Within LDA, a Cd<sub>Zn</sub><sup>0</sup> center (site 1 of 4) in ordered Cd<sub>0.2</sub>Zn<sub>0.8</sub>S (#8) (30-atom cell, from the pure elements) (remark: doubtful: it includes the strain energy of another functional's geometry) is found to have an E<sub>f</sub> of 0.24 eV.

Within r2SCAN, a V<sub>Mg</sub><sup>0</sup> center in ordered Mg<sub>0.5</sub>Zn<sub>0.5</sub>Sc (#123) (32-atom cell, from the pure elements) is found to have an E<sub>f</sub> of 1.76 eV.

Within HSE06, a Cu<sub>i</sub><sup>0</sup> center in Mg<sub>2</sub>Zn<sub>3</sub>S<sub>4</sub>Te (#8) (30-atom cell, from the pure elements) (remark: doubtful: it includes the strain energy of another functional's geometry) is found to have an E<sub>f</sub> of 1.85 eV.

Within PET-MAD-S 1.6 (machine-learned potential), a V<sub>Pd</sub><sup>0</sup> center in L10 PdCd (32-atom cell, Pd-rich) is found to have an E<sub>f</sub> of 1.24 eV.

Within r2SCAN, a V<sub>Mg</sub><sup>0</sup> center in MgPdGa (#107) (27-atom cell, from the pure elements) is found to have an E<sub>f</sub> of 1.40 eV.

Within optB88-vdW, a Sc<sub>Ag</sub><sup>0</sup> center in Sc<sub>2</sub>Pd<sub>2</sub>Ag (#127) (30-atom cell, from the pure elements) (remark: doubtful: it includes the strain energy of another functional's geometry) is found to have an E<sub>f</sub> of -0.40 eV.

Within PBEsol+D3(BJ), a V<sub>As</sub><sup>0</sup> center (4-fold site) in NaBe<sub>4</sub>As<sub>3</sub> (#166) (32-atom cell, from the pure elements) (remark: doubtful: it includes the strain energy of another functional's geometry) is found to have an E<sub>f</sub> of 3.40 eV.

A V<sub>Al</sub><sup>0</sup> center (4-fold site) in Ti<sub>2</sub>CoAl<sub>2</sub> (#107) (25-atom cell, from the pure elements) was studied in HSE06 (remark: doubtful: it includes the strain energy of another functional's geometry), where its E<sub>f</sub> equals 3.60 eV.

Within r2SCAN+SOC, a Pt<sub>Cu</sub><sup>0</sup> center (site 1 of 2) in PtCu<sub>6</sub>Zn (#123) (32-atom cell, from the pure elements) is found to have an E<sub>f</sub> of -0.30 eV.

A V<sub>Sb</sub><sup>0</sup> center (4-fold site) in Ba<sub>2</sub>Pd<sub>4</sub>SnSb<sub>3</sub> (#115) (30-atom cell, from the pure elements) was studied in HSE06 (remark: doubtful: it includes the strain energy of another functional's geometry), where its E<sub>f</sub> equals 1.96 eV.

A K<sub>i</sub><sup>0</sup> center in K<sub>2</sub>Hg<sub>2</sub>AsSb (#156) (24-atom cell, from the pure elements) was studied in HSE06 (remark: doubtful: it includes the strain energy of another functional's geometry), where its E<sub>f</sub> equals 0.57 eV.

A neutral Sn vacancy in Ca2SnS4 (Pbam) (28-atom cell, from the pure elements) was studied in HSE06 (remark: doubtful: it includes the strain energy of another functional's geometry), where its E<sub>f</sub> equals 6.79 eV.

A V<sub>O</sub><sup>0</sup> center (site 3 of 3) in Ca<sub>3</sub>MgO<sub>4</sub> (#47) (32-atom cell, from the pure elements) was studied in LDA (remark: doubtful: it includes the strain energy of another functional's geometry), where its E<sub>f</sub> equals 6.77 eV.

A neutral In vacancy (site 5 of 5) in In12GaSn3 (P4/mmm) (32-atom cell, from the pure elements) was studied in PBEsol, where its E<sub>f</sub> equals 0.39 eV.

A La<sub>Ca</sub><sup>0</sup> center in CaMg<sub>5</sub>La<sub>2</sub> (#12) (32-atom cell, from the pure elements) was studied in PBEsol, where its E<sub>f</sub> equals 0.04 eV.

Within MACE-MPA-0 (machine-learned potential), a V<sub>Zn</sub><sup>0</sup> center (site 1 of 2) in Ag<sub>12</sub>Zn<sub>3</sub>Al (#123) (32-atom cell, from the pure elements) is found to have an E<sub>f</sub> of 0.79 eV.

An Al<sub>Si</sub><sup>0</sup> center in PtAl<sub>4</sub>Si (#166) (24-atom cell, from the pure elements) was studied in MACE-MPA-0 (machine-learned potential), where its E<sub>f</sub> equals 0.47 eV.

A V<sub>Ni</sub><sup>0</sup> center in NbCo<sub>4</sub>Ni (#216) (24-atom cell, from the pure elements) was studied in r2SCAN+rVV10, where its E<sub>f</sub> equals 2.11 eV.

Within r2SCAN, a neutral Y-on-In antisite (site 2 of 3) in YSc4In3N8 (Pm) (32-atom cell, from the pure elements) is found to have an E<sub>f</sub> of -4.06 eV.

Within LDA, a Ni<sub>Rh</sub><sup>0</sup> center in Mg<sub>3</sub>Rh<sub>2</sub>NiIn<sub>3</sub> (#189) (27-atom cell, from the pure elements) (remark: doubtful: it includes the strain energy of another functional's geometry) is found to have an E<sub>f</sub> of 0.87 eV.

Within PBEsol, a Co<sub>Mn</sub><sup>0</sup> center (site 3 of 3) in Mn<sub>5</sub>Co<sub>3</sub> (#65) (32-atom cell, Mn-rich) (remark: doubtful: the cells may be in different spin or electronic states, so their differences needn't come from the stated change) is found to have an E<sub>f</sub> of -1.08 eV.

Within WC, a V<sub>Zn</sub><sup>0</sup> center in Rb<sub>2</sub>ZnGe (#63) (32-atom cell, from the pure elements) (remark: doubtful: it includes the strain energy of another functional's geometry) is found to have an E<sub>f</sub> of 1.32 eV.

Within HSE06, a neutral Ir vacancy in Zr4IrGa (I422) (24-atom cell, from the pure elements) (remark: doubtful: it includes the strain energy of another functional's geometry) is found to have an E<sub>f</sub> of 2.83 eV.

Within PBEsol, a neutral Fe-on-Rh antisite in Fe2RhAu (P4/mmm) (32-atom cell, from the pure elements) is found to have an E<sub>f</sub> of 0.41 eV.